DFT results

## cubic Ti6PdSb (space group Pm-3, no. 200)
GGA-PBEsol results
ν (Hill average): 0.297
isotropic aggregate VP: 5.838 km/s
isotropic aggregate VS: 3.136 km/s
Debye temperature from elastic constants: 411.2 K